According to r²SCAN, Cu$_4$In$_3$AlO$_8$ (copper indium aluminum oxide) (space group P2/m) (under 6 GPa) has a longest distance from O to its first shell of neighbours of 2.195 Å and a change in volume of -3.858 %.
At the GGA-PBE level, ScSn$_2$BiO$_6$ (scandium tin bismuth oxide) (space group Imm2) (under 2 GPa) shows a longest distance from O to its first shell of neighbours of 2.207 Å and a change in volume of -3.124 %.
According to DFT-LDA, TiSi$_2$O$_6$ (space group C222) has a longest distance from O to its first shell of neighbours of 1.790 Å.
According to GGA-PBEsol, HfZrO4 (space group Cmmm) (-0.8% uniaxial strain along [001]) has a longest distance from O to its first shell of neighbours of 2.103 Å and a mean transverse strain of 0.269 %.
At the GGA-PBEsol level, low clinoenstatite MgSiO$_3$ (ε_[100] = +3.6%, uniaxial) shows a longest distance from O to its first shell of neighbours of 1.695 Å and a mean transverse strain of -1.073 %.
At the GGA-PBEsol level, Sn$_2$GeSiO$_8$ (space group C2) (ε_[100] = +3%, uniaxial) shows a longest distance from O to its first shell of neighbours of 1.964 Å.
According to r²SCAN, CdZnO$_2$ (cadmium zinc oxide) (space group Cm) (biaxial ε$_∥$ = -3%, (001) plane) has a longest distance from O to its first shell of neighbours of 2.218 Å and a strain normal to the (001) plane of 3.703 %.
According to GGA-PBEsol, low-temperature 4H-SrMnO$_3$ (remark: not the ground state) has a longest distance from O to its first shell of neighbours of 1.952 Å.